compound, space group, functional, mismatch between the occupied Ru d states and those of Pd [eV]
MgRuSn4, I4/mcm, DFT (r2SCAN), 0.56
Ru3AlSn2, P-3m1, DFT (r2SCAN), 0.31